Calculated properties

[DFT (r2SCAN)] Sc2MnC2 (C2/m): net spin moment = 0.00 μB per atom
[DFT (r2SCAN)] Ba2CrN3 (Cmce): net spin moment = 0.00 μB per atom
[DFT (r2SCAN)] CaEuAu2Ge2 (Imm2): net spin moment = 1.19 μB per atom
[DFT (r2SCAN)] Ca6Zn2Ga (Immm): net spin moment = 0.01 μB per atom
[r²SCAN+U] Ba2CoO4 (Pnma): net spin moment = 0.00 μB per atom
[DFT (r2SCAN)] CaY2In2 (P4/mbm): net spin moment = 0.21 μB per atom
[DFT (r2SCAN)] CePuO5 (C2/c): net spin moment = 0.29 μB per atom
[DFT (r2SCAN)] W2FeRh9 (P4/mmm): net spin moment = 0.00 μB per atom
[DFT (r2SCAN)] Y2ZrCo9 (R-3m): net spin moment = 0.99 μB per atom
[DFT (r2SCAN)] V2CrMn (F-43m): net spin moment = 0.09 μB per atom
[r²SCAN+U] CaZn2MnF8 (I-4): net spin moment = 0.42 μB per atom
[r²SCAN+U] SrMg2VF8 (Cmmm): net spin moment = 0.25 μB per atom